First-principles data

KSn2Br5 [I4/mcm] | r²SCAN+rVV10 | formation energy -1.14 eV/atom
monoclinic TlCl₃ [C2/m] | r²SCAN | formation energy -0.88 eV/atom [observed: formation enthalpy = -315.1 kJ/mol (monoclinic, 298 K)]
monoclinic VBO₃ [C2/c] | GGA-PBE | computed band gap 0.25 eV
orthorhombic Al₃PS₃ [Pmn2₁] | r²SCAN+rVV10 | density 2.31 g/cm³ | energy above competing phases 26 meV/atom | cohesive energy 4.51 eV/atom
Li4MoAs3 [C2/m] | r²SCAN | volume 20.8 Å³/atom
monoclinic Fe₄SiO₅(PO₄)F [C2] | a study of an altermagnet's splitting in HSE06 (with r²SCAN+U's k-mesh correction) (remark: from a coarse k-mesh) | mean altermagnetic splitting in HSE06 0.170 eV
tetragonal Cr₂Pt₅Al [P4/mmm] | GGA-PBE | volume 14.9 Å³/atom
CrHSeS [Imma] | GGA-PBE | largest atomic moment 2.64 μB | magnetisation 0.00 T | lead of parallel spins over the best other order -2 meV per magnetic atom